{"compound": "FeInSn2O6", "space_group": "R3", "method": "DFT-r2SCAN", "maximum local moment m_max [μB]": 3.29, "magnetic polarization J [T]": 0.35, "modulus of the electron spin polarization P(EF) [%]": 62, "min(E_non-FM) − EFM [meV per magnetic atom]": 7}
{"compound": "Mo2Si2O7", "space_group": "No. 162", "method": "r2SCAN+U", "maximum local moment m_max [μB]": 1.63, "magnetic polarization J [T]": 0.00, "min(E_non-FM) − EFM [meV per magnetic atom]": -547}
{"compound": "Bi2MnTiO6", "space_group": "No. 4", "method": "r2SCAN+U", "maximum local moment m_max [μB]": 4.15, "magnetic polarization J [T]": 0.00, "min(E_non-FM) − EFM [meV per magnetic atom]": -8}
{"compound": "LiMg3Zr4N8", "space_group": "P-4m2", "method": "DFT-r2SCAN", "maximum local moment m_max [μB]": 0.23, "magnetic polarization J [T]": 0.05, "modulus of the electron spin polarization P(EF) [%]": 55, "min(E_non-FM) − EFM [meV per magnetic atom]": 6}
{"compound": "IrWO6", "space_group": "No. 148", "method": "r2SCAN+U", "maximum local moment m_max [μB]": 0.63, "magnetic polarization J [T]": 0.00, "modulus of the electron spin polarization P(EF) [%]": 0.00, "min(E_non-FM) − EFM [meV per magnetic atom]": -83}
{"compound": "Y5CN4", "space_group": "No. 139", "method": "DFT-r2SCAN", "maximum local moment m_max [μB]": 0.32, "magnetic polarization J [T]": 0.00, "modulus of the electron spin polarization P(EF) [%]": 0.00, "min(E_non-FM) − EFM [meV per magnetic atom]": -7}
{"compound": "TiSeI", "space_group": "P21/c", "method": "r2SCAN+rVV10", "remark": "the magnetic order is undecided", "maximum local moment m_max [μB]": 0.84, "magnetic polarization J [T]": 0.14, "modulus of the electron spin polarization P(EF) [%]": 100, "min(E_non-FM) − EFM [meV per magnetic atom]": 1}
{"compound": "Ti2MnNi3Sb3", "space_group": "No. 44", "method": "DFT-r2SCAN", "maximum local moment m_max [μB]": 4.08, "magnetic polarization J [T]": 0.37, "modulus of the electron spin polarization P(EF) [%]": 13, "min(E_non-FM) − EFM [meV per magnetic atom]": 5}
{"compound": "LiTaFe2Si2", "space_group": "No. 164", "method": "DFT-r2SCAN", "maximum local moment m_max [μB]": 2.28, "magnetic polarization J [T]": 0.00, "modulus of the electron spin polarization P(EF) [%]": 0.00, "min(E_non-FM) − EFM [meV per magnetic atom]": -94}
{"compound": "Na2VO2F", "space_group": "C2/m", "method": "r2SCAN+U", "remark": "the magnetic order is undecided", "maximum local moment m_max [μB]": 1.53, "magnetic polarization J [T]": 0.00}
{"compound": "MoOF2", "space_group": "Cmcm", "method": "r2SCAN+U+rVV10", "maximum local moment m_max [μB]": 0.97, "magnetic polarization J [T]": 0.00, "min(E_non-FM) − EFM [meV per magnetic atom]": -88}
{"compound": "RuO(OH)", "space_group": "No. 31", "method": "DFT-r2SCAN", "maximum local moment m_max [μB]": 0.63, "magnetic polarization J [T]": 0.35, "modulus of the electron spin polarization P(EF) [%]": 100, "min(E_non-FM) − EFM [meV per magnetic atom]": 23}
{"compound": "MnCo2Pt", "space_group": "No. 187", "method": "DFT-r2SCAN", "maximum local moment m_max [μB]": 3.58, "magnetic polarization J [T]": 1.70, "modulus of the electron spin polarization P(EF) [%]": 64, "min(E_non-FM) − EFM [meV per magnetic atom]": 19}
{"compound": "MgMn4S5", "space_group": "I4/mmm", "method": "DFT-r2SCAN", "maximum local moment m_max [μB]": 4.31, "magnetic polarization J [T]": 0.00, "min(E_non-FM) − EFM [meV per magnetic atom]": -106}
{"compound": "Na2NiHfO4", "space_group": "No. 10", "method": "DFT-r2SCAN", "maximum local moment m_max [μB]": 1.64, "magnetic polarization J [T]": 0.00, "min(E_non-FM) − EFM [meV per magnetic atom]": -4}
{"compound": "HfV(BO3)2", "space_group": "No. 148", "method": "r2SCAN+U", "maximum local moment m_max [μB]": 2.33, "magnetic polarization J [T]": 0.00, "min(E_non-FM) − EFM [meV per magnetic atom]": -3}
{"compound": "Ti2Be3Si", "space_group": "No. 166", "method": "DFT-r2SCAN", "maximum local moment m_max [μB]": 0.60, "magnetic polarization J [T]": 0.00, "modulus of the electron spin polarization P(EF) [%]": 0.00, "min(E_non-FM) − EFM [meV per magnetic atom]": -13}
{"compound": "CrB-type YCo", "space_group": "No. 63", "method": "DFT-r2SCAN", "maximum local moment m_max [μB]": 1.48, "magnetic polarization J [T]": 0.00, "modulus of the electron spin polarization P(EF) [%]": 0.00, "min(E_non-FM) − EFM [meV per magnetic atom]": -65, "experiment": "YCo (amorphous): saturation moment per atom 0.3 μB (film, 4.2 K)"}
{"compound": "CoPtO3", "space_group": "No. 148", "method": "DFT-r2SCAN", "maximum local moment m_max [μB]": 2.48, "magnetic polarization J [T]": 0.00, "min(E_non-FM) − EFM [meV per magnetic atom]": -4}
{"compound": "Dy2Mn2BeB7", "space_group": "No. 26", "method": "DFT-r2SCAN", "remark": "4f moments left out", "maximum local moment m_max [μB]": 2.24, "magnetic polarization J [T]": 0.00, "modulus of the electron spin polarization P(EF) [%]": 0.00, "min(E_non-FM) − EFM [meV per magnetic atom]": -52}
{"compound": "lithium iron arsenide", "space_group": "No. 129", "method": "DFT-r2SCAN", "maximum local moment m_max [μB]": 2.82, "magnetic polarization J [T]": 0.00, "modulus of the electron spin polarization P(EF) [%]": 0.00, "min(E_non-FM) − EFM [meV per magnetic atom]": -121}
{"compound": "Ca2FeMo3O12", "space_group": "No. 15", "method": "r2SCAN+U", "remark": "the magnetic order is undecided", "maximum local moment m_max [μB]": 3.57, "magnetic polarization J [T]": 0.21, "min(E_non-FM) − EFM [meV per magnetic atom]": -1}
{"compound": "Cr3MoO6", "space_group": "No. 146", "method": "DFT-r2SCAN", "maximum local moment m_max [μB]": 2.44, "magnetic polarization J [T]": 0.00, "min(E_non-FM) − EFM [meV per magnetic atom]": -155}
{"compound": "CaCo2MnO6", "space_group": "Cm", "method": "DFT-r2SCAN", "remark": "the magnetic order is undecided", "maximum local moment m_max [μB]": 2.50, "magnetic polarization J [T]": 0.31, "min(E_non-FM) − EFM [meV per magnetic atom]": 0.0}